* surface reaction Al(N(CH3)2)3* -> Al(N(CH3)2)2* + N(CH3)2* on RuAl(100) with Al termination, precovered with 16.1 O per nm², 1.61 nm² cell: harmonic transition-state theory on RPBE//rev-vdW-DF2 (remark: the surface itself rearranges; counts from the reactant's rearranged layer; the top may be too high, as its layer is in a higher form than the reactant's; may include a further rebuilding of the surface; any barrier to entering the layer is left out; only an estimate, as no saddle converged; may be too fast, as any rise to the separated fragments isn't counted) log10 of the probability of reaction per impinging gas molecule at 300 °C, provided the layer does not block it -7.3
* (101) surface of α-cristobalite SiO2 with 4.9 Q³ silanols/nm², band of the O-C stretch of CH3 bonded to O (the lower in wavenumber of 2 such; one mode per cell) at the reacting site after the step Hf-O-H* + Ti(OMe)4 → Hf-O-Ti(OMe)3* + MeOH (earlier: HfCl4 binds at O-H and loses Cl as HCl, then H2O replaces the grafted group's Cl with OH, releasing HCl (three times)), 1.6 nm² cell: PBEsol (remark: such values missed their lab check in r2SCAN+rVV10; the product may have lower forms) harmonic frequency 1095 cm^-1
* interstitial oxygen in amorphous indium gallium zinc oxide (In:Ga:Zn = 2:1:2), at a site where it rests at charge 0 as a peroxide ion, with O bonded to Zn at 1.99 Å, Zn at 2.05 Å, and O bonded to Ga at 2.10 Å, In at 2.24 Å, Zn at 2.25 Å: HSE06 (relaxed in HSE06) (remark: a learned potential made the glass; not checked against measurements, and a related check on crystals missed; the RPA puts such levels lower in energy; one site in one model) (0/−2) CTL below the CBM 0.88 eV
* Pb-doped β-Ga2O3 (C2/m, 8.33% of Ga sites substituted, 3.2×10²¹ cm⁻³), periodic array of neutral dopants, site beside 6 O, at the undoped r2SCAN lattice, site symmetry m, no spin-orbit coupling: r2SCAN (remark: not checked against measurements; its carriers are neither clearly free nor bound) ΔEV on doping (host-core aligned) -0.042 eV, unfolded weight at the valence band edge Ev 81 %, projection of the VBM state onto Pb 0.5 %, valence band edge spin splitting (minority minus majority) 0.053 eV
* bare Mo(110), one impact of a neutral 50 eV Ar atom, incident at 75° from the normal, on a line that passes 1.79 Å from Mo at the top and 1.24 Å from Mo at the top, slab at 0 K, at the moment of the greatest force on the projectile: r2SCAN (remark: not checked against measurements; one trajectory, not a mean) potential energy change ΔE_pot from the resting slab and far-off projectile 2.96 eV
* AlN (aluminium nitride), Ag(Al) defect, charge +1, 3 unpaired electrons: HSE06 (partly with r2SCAN force constants) + T-matrix (remark: not checked against measurements; the defect's scattering is probably a little low; a charged defect's resonance can depend on the cell's size; leaves out scattering by the defect's spin or reorientation; from a small supercell, whose images affect the defect strongly) ν_res, lowest resonant scattering frequency of phonons, sharp or broad, from phase shifts 3.4 THz
* HfB2 (hafnium diboride) in P6/mmm, Li(Hf) defect, rich limits set by the pure elements or spontaneous vacancies, ignoring other compounds: r2SCAN (remark: not checked against measurements; may not be converged with the cell's size) Li impurity formation energy in the Hf-rich limit, referenced to bulk Li 2.56 eV, Li impurity formation energy in the B-rich limit, referenced to bulk Li -0.65 eV
* GaN (gallium mononitride), P(N)–H(i) pair, net spin 1 μB at charge 0 and 0 μB at charge -1, in a metastable form at charge -1: HISS (remark: one charge is never the lowest (negative U); such values missed their lab check) E_rel (q = 0, from the q = -1 geometry) 1.15 eV, HR factor, q = 0, starting at the q = -1 geometry 25, effective harmonic phonon energy of the q = 0 potential energy curve in the 0/-1 configuration coordinate diagram 43 meV, E_rel (q = -1, from the q = 0 geometry) 1.51 eV, HR factor, q = -1, starting at the q = 0 geometry 27, effective harmonic phonon energy of the q = -1 potential energy curve in the 0/-1 configuration coordinate diagram 55 meV